compound	space group	method	result
Tl₂HCl₃	P1̄, #2	r2SCAN+rVV10	Vzz at the H nucleus 0.99 ×10²¹ V/m²; asymmetry parameter of the electric field gradient at H 0.03; modulus of the hydrogen nuclear quadrupole coupling e²Qq/h 0.068 MHz; maximum hydrogen nuclear quadrupole resonance (NQR) frequency 0.052 MHz
RhNiW₂	Pmm2, #25	r2SCAN	reflectance trough wavelength 480 nm; reflectivity at the bottom of the spectral dip 54 %
GaGeSb	P3̄m1, #164	r2SCAN+rVV10	ρ × λ (worst axis) 301 ×10⁻¹⁶ Ω m²
AlPSe2S2	P1	r2SCAN+rVV10	second-order elastic constant C24 -4.4 GPa; second-order elastic constant C25 -0.9 GPa; second-order elastic constant C26 1.9 GPa; second-order elastic constant C34 -0.4 GPa; second-order elastic constant C35 -4.1 GPa; second-order elastic constant C36 -0.2 GPa
Be₂NaRb₃H₈	P3̄m1, #164	r2SCAN	hole effective mass in the ab plane 4.2 m₀; hole eff. mass (c direction) 0.82 m₀
AgScC₂O₆	C2/c, #15	r2SCAN	m* of holes at 6° from the c-axis 7.2 m₀; hole eff. mass (6° from bc-plane normal) 19 m₀; hole mass along the b-axis 30 m₀
PtCo₂Zr₂	P4/mbm, #127	r2SCAN	ρ × λ (worst axis) 14.5 ×10⁻¹⁶ Ω m²; current spin polarisation P 13 %
Au₂BaSi₂	I4/mmm, #139	r2SCAN	reflectance at 450 nm 48 %; reflectance at 550 nm 48 %; reflectance at 633 nm 42 %; reflectance at 650 nm 44 %